amorphous mixed oxide of indium, gallium and zinc in the atomic proportions 1:2:1, O atom (bonded to 2 Ga and 1 Zn; to 3 Ga and 1 Zn without the defect; 3.47 Å from the defect) at an O vacancy with one H 3.3 Å away (charge -1; as H on metal; the missing O was bonded to 2 Ga and 1 Zn; the metals nearest to the vacant site are In at 1.5 Å, Ga at 1.8 Å, Zn at 2.1 Å, In at 3.2 Å and Ga at 3.3 Å) by LAK on r2SCAN geometries (remark: such values missed their lab check; a learned potential made the glass; metals trap two of the electrons, and in HSE06 such forms are almost never as stable as charge +1) => ¹⁷O quadrupolar coupling constant C_Q 3.82 MHz